Relaxed structures from a DFT study of the step AsH3(g) → AsH2* + H* (at the two atoms of one dimer (bare Si and bare Sn)) on clean Si(001)-2×1

They can include metastable forms, forms that only their symmetry keeps from distorting, and reference structures, such as a clean host or a free molecule. Many lattices were held, and may come from another functional. Learned potentials proposed many of the starting structures, and made any amorphous part.

A slab (1 As, 35 H, 111 Si and 1 Sn atoms), relaxed in r2SCAN+rVV10 with the first 64 atoms held:
148
Lattice="15.3748 0 0 0 15.3748 0 0 0 21" pbc="T T F"
H 1.922 0.789 4.75
H 5.766 0.789 4.75
H 9.609 0.789 4.75
H 13.453 0.789 4.75
H 1.922 3.055 4.75
H 5.766 3.055 4.75
H 9.609 3.055 4.75
H 13.453 3.055 4.75
H 1.922 4.633 4.75
H 5.766 4.633 4.75
H 9.609 4.633 4.75
H 13.453 4.633 4.75
H 1.922 6.899 4.75
H 5.766 6.899 4.75
H 9.609 6.899 4.75
H 13.453 6.899 4.75
H 1.922 8.476 4.75
H 5.766 8.476 4.75
H 9.609 8.476 4.75
H 13.453 8.476 4.75
H 1.922 10.742 4.75
H 5.766 10.742 4.75
H 9.609 10.742 4.75
H 13.453 10.742 4.75
H 1.922 12.32 4.75
H 5.766 12.32 4.75
H 9.609 12.32 4.75
H 13.453 12.32 4.75
H 1.922 14.586 4.75
H 5.766 14.586 4.75
H 9.609 14.586 4.75
H 13.453 14.586 4.75
Si 1.922 1.922 5.718
Si 5.766 1.922 5.718
Si 9.609 1.922 5.718
Si 13.453 1.922 5.718
Si 1.922 5.766 5.718
Si 5.766 5.766 5.718
Si 9.609 5.766 5.718
Si 13.453 5.766 5.718
Si 1.922 9.609 5.718
Si 5.766 9.609 5.718
Si 9.609 9.609 5.718
Si 13.453 9.609 5.718
Si 1.922 13.453 5.718
Si 5.766 13.453 5.718
Si 9.609 13.453 5.718
Si 13.453 13.453 5.718
Si 0 1.922 7.077
Si 3.844 1.922 7.077
Si 7.687 1.922 7.077
Si 11.531 1.922 7.077
Si 0 5.766 7.077
Si 3.844 5.766 7.077
Si 7.687 5.766 7.077
Si 11.531 5.766 7.077
Si 0 9.609 7.077
Si 3.844 9.609 7.077
Si 7.687 9.609 7.077
Si 11.531 9.609 7.077
Si 0 13.453 7.077
Si 3.844 13.453 7.077
Si 7.687 13.453 7.077
Si 11.531 13.453 7.077
Si 3.909 0 8.43
Si 7.675 0 8.435
Si 11.598 0 8.43
Si 15.361 0 8.435
Si 3.861 3.842 8.432
Si 7.633 3.844 8.438
Si 11.54 3.843 8.438
Si 15.317 3.839 8.425
Si 3.905 7.687 8.43
Si 7.663 7.687 8.432
Si 11.585 7.687 8.431
Si 15.356 7.687 8.436
Si 3.861 11.533 8.431
Si 7.633 11.531 8.437
Si 11.54 11.532 8.437
Si 15.317 11.535 8.424
Si 1.956 0 9.689
Si 9.647 0.001 9.689
Si 1.893 3.842 9.686
Si 9.581 3.858 9.717
Si 1.951 7.687 9.688
Si 9.629 7.689 9.686
Si 1.893 11.532 9.686
Si 9.582 11.518 9.716
Si 5.795 0 9.888
Si 13.484 0 9.89
Si 5.737 3.841 9.885
Si 13.431 3.828 9.872
Si 5.786 7.688 9.89
Si 13.471 7.688 9.886
Si 5.737 11.534 9.884
Si 13.431 11.547 9.871
Si 1.922 1.922 11.013
Si 9.61 1.919 11.028
Si 1.922 5.764 11.012
Si 9.58 5.792 11.03
Si 1.923 9.61 11.012
Si 9.578 9.586 11.031
Si 1.921 13.452 11.013
Si 9.61 13.456 11.026
Si 5.763 1.92 11.294
Si 13.451 1.918 11.301
Si 13.475 5.744 11.268
Si 5.768 5.757 11.291
Si 5.766 9.619 11.289
Si 13.474 9.63 11.268
Si 5.763 13.455 11.294
Si 13.451 13.456 11.301
Si 3.737 1.817 12.548
Si 0.107 2.027 12.549
Si 0.108 5.646 12.544
Si 7.789 5.713 12.544
Si 11.448 5.717 12.492
Si 3.741 5.87 12.541
Si 3.741 9.508 12.54
Si 0.108 9.726 12.543
Si 7.786 9.664 12.543
Si 11.447 9.656 12.493
Si 0.107 13.346 12.549
Si 3.737 13.561 12.549
Si 11.431 1.772 12.57
Si 7.785 2.018 12.557
Si 7.785 13.356 12.556
Si 11.429 13.6 12.568
Si 0.992 -0.001 13.283
Si 8.678 0 13.302
Si 2.853 3.846 13.283
Si 10.489 3.758 13.263
Si 0.973 7.686 13.266
Si 2.853 11.533 13.282
Si 10.488 11.614 13.263
Si 8.123 7.688 13.786
Si 3.216 0.002 14.005
Si 0.627 3.84 14.011
Si 8.28 3.858 13.976
Si 3.197 7.69 13.983
Sn 10.734 7.686 14.008
Si 0.628 11.533 14.01
Si 8.278 11.516 13.975
Si 10.907 15.373 14.049
H 5.726 7.696 15.363
H 11.444 7.689 15.569
As 7.134 7.573 15.948
H 7.243 9.084 16.115

A slab (1 As, 35 H, 111 Si and 1 Sn atoms), relaxed in rev-vdW-DF2 with the first 64 atoms held:
148
Lattice="15.3748 0 0 0 15.3748 0 0 0 21" pbc="T T F"
H 1.922 0.789 4.75
H 5.766 0.789 4.75
H 9.609 0.789 4.75
H 13.453 0.789 4.75
H 1.922 3.055 4.75
H 5.766 3.055 4.75
H 9.609 3.055 4.75
H 13.453 3.055 4.75
H 1.922 4.633 4.75
H 5.766 4.633 4.75
H 9.609 4.633 4.75
H 13.453 4.633 4.75
H 1.922 6.899 4.75
H 5.766 6.899 4.75
H 9.609 6.899 4.75
H 13.453 6.899 4.75
H 1.922 8.476 4.75
H 5.766 8.476 4.75
H 9.609 8.476 4.75
H 13.453 8.476 4.75
H 1.922 10.742 4.75
H 5.766 10.742 4.75
H 9.609 10.742 4.75
H 13.453 10.742 4.75
H 1.922 12.32 4.75
H 5.766 12.32 4.75
H 9.609 12.32 4.75
H 13.453 12.32 4.75
H 1.922 14.586 4.75
H 5.766 14.586 4.75
H 9.609 14.586 4.75
H 13.453 14.586 4.75
Si 1.922 1.922 5.718
Si 5.766 1.922 5.718
Si 9.609 1.922 5.718
Si 13.453 1.922 5.718
Si 1.922 5.766 5.718
Si 5.766 5.766 5.718
Si 9.609 5.766 5.718
Si 13.453 5.766 5.718
Si 1.922 9.609 5.718
Si 5.766 9.609 5.718
Si 9.609 9.609 5.718
Si 13.453 9.609 5.718
Si 1.922 13.453 5.718
Si 5.766 13.453 5.718
Si 9.609 13.453 5.718
Si 13.453 13.453 5.718
Si 0 1.922 7.077
Si 3.844 1.922 7.077
Si 7.687 1.922 7.077
Si 11.531 1.922 7.077
Si 0 5.766 7.077
Si 3.844 5.766 7.077
Si 7.687 5.766 7.077
Si 11.531 5.766 7.077
Si 0 9.609 7.077
Si 3.844 9.609 7.077
Si 7.687 9.609 7.077
Si 11.531 9.609 7.077
Si 0 13.453 7.077
Si 3.844 13.453 7.077
Si 7.687 13.453 7.077
Si 11.531 13.453 7.077
Si 3.91 0 8.442
Si 7.676 0 8.446
Si 11.599 0 8.443
Si 15.361 0 8.446
Si 3.862 3.842 8.443
Si 7.634 3.844 8.45
Si 11.539 3.842 8.448
Si 15.318 3.84 8.437
Si 3.906 7.687 8.442
Si 7.662 7.687 8.442
Si 11.585 7.687 8.441
Si 15.356 7.687 8.447
Si 3.861 11.533 8.442
Si 7.633 11.531 8.45
Si 11.539 11.532 8.448
Si 15.317 11.535 8.437
Si 1.955 0 9.713
Si 9.647 0 9.714
Si 1.895 3.843 9.711
Si 9.583 3.857 9.742
Si 1.95 7.688 9.713
Si 9.628 7.689 9.707
Si 1.894 11.532 9.711
Si 9.583 11.518 9.741
Si 5.797 0 9.906
Si 13.485 0 9.91
Si 5.737 3.842 9.903
Si 13.429 3.827 9.888
Si 5.787 7.688 9.909
Si 13.472 7.688 9.903
Si 5.736 11.534 9.902
Si 13.429 11.548 9.889
Si 1.922 1.923 11.049
Si 1.923 5.765 11.049
Si 1.923 9.611 11.049
Si 1.921 13.452 11.049
Si 9.61 1.918 11.064
Si 9.58 5.791 11.062
Si 9.578 9.585 11.064
Si 9.609 13.456 11.062
Si 5.763 1.92 11.319
Si 13.45 1.919 11.327
Si 13.478 5.744 11.291
Si 5.768 5.757 11.317
Si 5.767 9.618 11.315
Si 13.477 9.631 11.291
Si 5.763 13.455 11.32
Si 13.45 13.455 11.328
Si 11.453 5.716 12.528
Si 11.452 9.656 12.53
Si 3.743 1.808 12.591
Si 11.436 1.762 12.614
Si 0.101 2.037 12.592
Si 7.779 2.025 12.6
Si 0.102 5.638 12.587
Si 7.787 5.702 12.583
Si 3.747 5.88 12.585
Si 3.746 9.499 12.584
Si 0.102 9.735 12.586
Si 7.783 9.673 12.583
Si 0.101 13.336 12.592
Si 7.779 13.347 12.599
Si 3.742 13.571 12.592
Si 11.434 13.61 12.613
Si 0.993 -0.001 13.326
Si 8.678 -0.001 13.35
Si 2.853 3.846 13.328
Si 10.483 3.754 13.312
Si 0.974 7.687 13.309
Si 2.853 11.533 13.328
Si 10.481 11.618 13.312
Si 8.11 7.687 13.826
Si 3.232 0.002 14.091
Si 10.923 -0.002 14.135
Si 0.611 3.84 14.097
Si 8.257 3.859 14.062
Si 3.213 7.691 14.07
Sn 10.736 7.684 14.059
Si 0.611 11.533 14.097
Si 8.255 11.514 14.063
H 5.686 7.678 15.391
H 11.462 7.687 15.631
As 7.103 7.565 16.003
H 7.195 9.095 16.158

A slab (1 As, 35 H, 111 Si and 1 Sn atoms), relaxed in PBEsol with the first 64 atoms held:
148
Lattice="15.3748 0 0 0 15.3748 0 0 0 21" pbc="T T F"
H 1.922 0.789 4.75
H 5.766 0.789 4.75
H 9.609 0.789 4.75
H 13.453 0.789 4.75
H 1.922 3.055 4.75
H 5.766 3.055 4.75
H 9.609 3.055 4.75
H 13.453 3.055 4.75
H 1.922 4.633 4.75
H 5.766 4.633 4.75
H 9.609 4.633 4.75
H 13.453 4.633 4.75
H 1.922 6.899 4.75
H 5.766 6.899 4.75
H 9.609 6.899 4.75
H 13.453 6.899 4.75
H 1.922 8.476 4.75
H 5.766 8.476 4.75
H 9.609 8.476 4.75
H 13.453 8.476 4.75
H 1.922 10.742 4.75
H 5.766 10.742 4.75
H 9.609 10.742 4.75
H 13.453 10.742 4.75
H 1.922 12.32 4.75
H 5.766 12.32 4.75
H 9.609 12.32 4.75
H 13.453 12.32 4.75
H 1.922 14.586 4.75
H 5.766 14.586 4.75
H 9.609 14.586 4.75
H 13.453 14.586 4.75
Si 1.922 1.922 5.718
Si 5.766 1.922 5.718
Si 9.609 1.922 5.718
Si 13.453 1.922 5.718
Si 1.922 5.766 5.718
Si 5.766 5.766 5.718
Si 9.609 5.766 5.718
Si 13.453 5.766 5.718
Si 1.922 9.609 5.718
Si 5.766 9.609 5.718
Si 9.609 9.609 5.718
Si 13.453 9.609 5.718
Si 1.922 13.453 5.718
Si 5.766 13.453 5.718
Si 9.609 13.453 5.718
Si 13.453 13.453 5.718
Si 0 1.922 7.077
Si 3.844 1.922 7.077
Si 7.687 1.922 7.077
Si 11.531 1.922 7.077
Si 0 5.766 7.077
Si 3.844 5.766 7.077
Si 7.687 5.766 7.077
Si 11.531 5.766 7.077
Si 0 9.609 7.077
Si 3.844 9.609 7.077
Si 7.687 9.609 7.077
Si 11.531 9.609 7.077
Si 0 13.453 7.077
Si 3.844 13.453 7.077
Si 7.687 13.453 7.077
Si 11.531 13.453 7.077
Si 3.916 0 8.43
Si 7.679 0 8.434
Si 11.606 -0.001 8.431
Si 15.363 0 8.434
Si 3.86 3.842 8.43
Si 7.629 3.843 8.438
Si 11.538 3.843 8.438
Si 15.312 3.84 8.426
Si 3.911 7.687 8.429
Si 7.662 7.687 8.427
Si 11.59 7.687 8.43
Si 15.355 7.687 8.434
Si 3.859 11.533 8.429
Si 7.629 11.532 8.437
Si 11.54 11.533 8.436
Si 15.311 11.535 8.426
Si 1.959 0 9.688
Si 9.651 0 9.689
Si 1.891 3.843 9.687
Si 9.579 3.857 9.719
Si 1.953 7.688 9.685
Si 9.628 7.688 9.681
Si 1.891 11.532 9.686
Si 9.581 11.519 9.715
Si 5.802 0 9.886
Si 13.49 0 9.892
Si 5.733 3.84 9.882
Si 13.426 3.829 9.874
Si 5.791 7.687 9.886
Si 13.475 7.688 9.887
Si 5.732 11.536 9.88
Si 13.426 11.546 9.873
Si 1.922 1.922 11.017
Si 9.61 1.917 11.031
Si 1.924 5.767 11.015
Si 9.58 5.792 11.031
Si 1.924 9.609 11.015
Si 9.582 9.587 11.026
Si 1.921 13.453 11.016
Si 9.608 13.456 11.03
Si 5.763 1.919 11.288
Si 13.45 1.919 11.298
Si 13.479 5.747 11.267
Si 5.769 5.756 11.282
Si 5.767 9.62 11.277
Si 13.478 9.628 11.267
Si 5.763 13.456 11.289
Si 13.449 13.455 11.3
Si 3.742 1.8 12.545
Si 0.103 2.044 12.547
Si 0.11 5.634 12.547
Si 7.786 5.698 12.539
Si 11.449 5.722 12.489
Si 3.748 5.888 12.536
Si 3.749 9.492 12.534
Si 0.109 9.738 12.546
Si 7.785 9.679 12.527
Si 11.448 9.652 12.489
Si 0.103 13.328 12.548
Si 3.741 13.58 12.545
Si 11.434 1.751 12.571
Si 7.78 2.031 12.555
Si 7.779 13.337 12.557
Si 11.431 13.62 12.571
Si 1.003 -0.001 13.233
Si 10.468 3.748 13.213
Si 2.845 3.846 13.231
Si 1.002 7.686 13.228
Si 2.845 11.533 13.23
Si 10.462 11.624 13.214
Si 8.686 15.372 13.261
Si 8.099 7.693 13.761
Si 3.212 0.002 14.028
Si 0.636 3.839 14.032
Si 8.275 3.859 13.998
Si 3.221 7.691 14.013
Sn 10.704 7.687 13.997
Si 0.637 11.533 14.032
Si 8.267 11.506 14.001
Si 10.9 15.373 14.077
H 5.65 7.72 15.238
H 11.413 7.691 15.565
As 7.048 7.637 15.899
H 7.135 9.17 15.977
